{"formula": "MnAu2", "sg": "I4/mmm", "measured": "ordered moment = 3 μB (CaC2 type, for Mn)", "xc": "TM", "density of states within about 0.2 eV of the Fermi level [states/eV per atom]": 0.293, "mean Fermi velocity [10⁵ m/s]": 8.616, "spin polarisation near the Fermi level [%]": 2.58, "largest spin moment on one atom [μB]": 3.875}
{"formula": "CrSnO₂", "sg": "P6₃/mmc", "case": "(112̄0) plane strained biaxially by +0.75%", "xc": "optB88-vdW+U", "density of states within about 0.2 eV of the Fermi level [states/eV per atom]": 0.103, "spin polarisation near the Fermi level [%]": 1.28, "largest spin moment on one atom [μB]": 3.029}
{"formula": "NiAu2In", "sg": "P4/mmm", "xc": "r2SCAN+rVV10", "density of states within about 0.2 eV of the Fermi level [states/eV per atom]": 0.527, "mean Fermi velocity [10⁵ m/s]": 5.627}
{"formula": "LaGa₃Al", "sg": "I4mm", "xc": "WC", "density of states within about 0.2 eV of the Fermi level [states/eV per atom]": 0.374}
{"formula": "CaCuSb", "sg": "P6₃/mmc", "xc": "PBEsol+D3", "density of states within about 0.2 eV of the Fermi level [states/eV per atom]": 0.134}
{"formula": "Hf₃VCN₂", "sg": "I4mm", "xc": "r2SCAN+rVV10", "density of states within about 0.2 eV of the Fermi level [states/eV per atom]": 0.471}
{"formula": "ScRhAu₂", "sg": "P4/mmm", "xc": "HSE", "density of states within about 0.2 eV of the Fermi level [states/eV per atom]": 0.142}
{"formula": "SnCGeSi₅", "sg": "Pmm2", "case": "shear strain of +2.25% between the [001] and [010] directions", "xc": "HSE", "density of states within about 0.2 eV of the Fermi level [states/eV per atom]": 0.048, "energy relative to the unstrained cell [meV/atom]": 2.297, "shear stress [GPa]": 1.718}
{"formula": "CuTe₂S", "sg": "Cm", "case": "with the lattice vectors of AgTe₂S", "xc": "r²SCAN", "density of states within about 0.2 eV of the Fermi level [states/eV per atom]": 0.358, "mean Fermi velocity [10⁵ m/s]": 4.955, "Drude plasma energy (mean over directions) [eV]": 3.253, "resistivity times mean free path, ρλ (mean over directions) [10⁻¹⁶ Ω m²]": 28.15}
{"formula": "Ga₂AlN₂As", "sg": "P3m1", "xc": "GGA-PBEsol", "density of states within about 0.2 eV of the Fermi level [states/eV per atom]": 0.155, "shear modulus (Hill average) [GPa]": 49.72, "Young's modulus (Hill average) [GPa]": 130.9, "elastic constant C11 [GPa]": 194.7, "elastic constant C12 [GPa]": 57.15, "elastic constant C13 [GPa]": 82.37}
{"formula": "LaY₂NC₂", "sg": "P3̄m1", "case": "(0001) plane strained biaxially by +2%", "xc": "DFT-LDA", "density of states within about 0.2 eV of the Fermi level [states/eV per atom]": 1.167, "energy relative to the unstrained cell [meV/atom]": 9.178, "mean in-plane stress, positive in tension [GPa]": 4.527}
{"formula": "Pt4SiGe3", "sg": "R3m", "case": "on the lattice of Sn4SiGe3", "xc": "GGA-PBEsol", "remark": "doubtful: a control may not isolate what it is meant to, or may not be quite as described", "density of states within about 0.2 eV of the Fermi level [states/eV per atom]": 0.302}
{"formula": "CaIrPd", "sg": "Imma", "xc": "PBEsol+SOC", "density of states within about 0.2 eV of the Fermi level [states/eV per atom]": 0.574}
{"formula": "Ti₂Cu₃", "sg": "C2/m", "xc": "HSE", "density of states within about 0.2 eV of the Fermi level [states/eV per atom]": 0.405}
{"formula": "GeSnS3Te", "sg": "P3m1", "xc": "rVV10", "density of states within about 0.2 eV of the Fermi level [states/eV per atom]": 0.437, "shear modulus (Hill average) [GPa]": 11.74, "Young's modulus (Hill average) [GPa]": 31.89, "elastic constant C11 [GPa]": 73.46, "elastic constant C12 [GPa]": 41.61, "elastic constant C13 [GPa]": 24.54}
{"formula": "SrOsIrSe₆", "sg": "P312", "xc": "r²SCAN", "remark": "doubtful: it relaxed to a cell whose proportions differ from the given one's by over 8%", "density of states within about 0.2 eV of the Fermi level [states/eV per atom]": 0.731}